DFT results

At the vdW-DF-cx level, Cd₂GeTe₄ (space group I4̄2m) shows a computed min. direct gap of 1.062 eV.

According to PET-OMat-S (machine-learned potential), AlMn (space group P4/mmm) (under biaxial strain of +2.4% in the (001) plane, other dimensions fixed) (remark: not the ground state; doubtful: it relaxed to a cell whose proportions differ from the given one's by over 8%) has a strain-induced change in total energy of 16.08 meV/atom and a mean biaxial stress (tension positive) of 7.589 GPa.

According to GGA-PBEsol, Sr₂VInAl₂S₈ (space group P4̄2m) has a VRH shear modulus G of 18.11 GPa, a Hill Young's modulus EH of 46.74 GPa, a C11 of 61.12 GPa, a C12 of 19.53 GPa, a C13 of 18.85 GPa and a C33 of 106.9 GPa.

At the r2SCAN+rVV10 level, Ge8SiC7 (space group P3m1) (at 0.5 GPa) shows a density of states within about 0.4 eV of the Fermi energy of 0.227 states/eV per atom.

According to GGA-PBEsol, LiHg2TlTe4 (space group P1) has an energy per atom referenced to the I4̄2m atomic arrangement of 1.663 meV/atom.

According to GFN1-xTB (tight binding), Ag3BrI2 (space group Imm2) has a min. optical phonon freq. at Γ (imag. as negative) of 36.94 cm-1.

At the optB86b-vdW level, TaCo₄Ge₅ (space group P4/mmm) shows a density of states within about 0.2 eV of the Fermi energy of 0.809 states/eV per atom, a spin polarization near the Fermi level of -44.80 % and a maximum site-projected spin moment of 0.723 μB.

At the vdW-DF-cx level, CrMoP₂ (space group P6̄m2) (P6̄m2 site ordering, fraction of unlike pairs = 6%) shows a density of states within about 0.4 eV of the Fermi energy of 0.546 states/eV per atom.

According to GGA-PBEsol, Co2Pt3Ni2 (space group R3m) has a net spin moment of 0.8 μB/atom.

According to r²SCAN, LuGa₂Al₄P₇ (space group Imm2) has a d_max from Ga to its first coordination shell of 2.380 Å.

At the optPBE-vdW level, Ge₂Te₅ (space group C2/m) (remark: doubtful: the gap is so narrow that the bands may be crossed or inverted) shows a computed min. direct gap of 0.135 eV.

According to vdW-DF-cx, CuZn₂GaTe₄ (space group I4̄2m) has a computed band-gap energy of 0.7 eV.

At the r²SCAN level, ZrSeTe (space group I2₁2₁2₁) shows an enthalpy of formation of -1.0 eV atom⁻¹.

At the r²SCAN level, SbNO (space group Cc) shows a mean atomic volume of 20 Å³ per atom.

According to r²SCAN, VNi₂ (space group I4/mmm) has a K0 of 231 GPa.

At the GGA-PBEsol level, YHfPt₂ (space group P4/mmm) shows a Debye temperature from elastic wave velocities of 210.4 K.

At the r²SCAN level, Co₄Fe₃Ni (space group P4̄m2) shows a density of states within about 0.2 eV of the Fermi energy of 0.645 states/eV per atom, a spin polarization near the Fermi level of -55.61 % and a maximum site-projected spin moment of 2.846 μB.

According to GGA-PBEsol, a sheet of SnS2 (-1.2% biaxial strain in its plane) has a direction-averaged hole mass mh (harmonic mean) of 0.435 mₑ, a strain-induced change in total energy of 3.437 meV/atom and an average in-plane stress (tensile positive) of -1.178 N/m.

At the r²SCAN level, Ru₃Ir₂Co₇ (space group P3m1) shows an enthalpy of formation of 0.1 eV atom⁻¹.

According to LC-ωPBE, Cd₄SSe₂Te (space group Amm2) (under 4 GPa pressure) has a computed min. direct gap of 5.756 eV.

According to r²SCAN, Cu₂ZnSiS₂Se₂ (space group Fmm2) (under 8 GPa pressure) has an electron effective mass m* of 0.22 mₑ.

At the GGA-PBEsol level, SrCu₂O₂ (space group I4₁/amd) ((001) plane strained biaxially by -1%) shows an electron effective mass m* of 0.29 mₑ.

At the HSE level, LiCe₂OsO₆ (space group P2₁/c) shows a net spin moment of 0.1 μB/atom.

At the PET-OMat-S (machine-learned potential) level, CoPtNiSi₃ (space group Pmm2) (remark: doubtful: it relaxed to a cell whose proportions differ from the given one's by over 8%) shows a min. optical phonon freq. at Γ (imag. as negative) of 94.48 cm-1.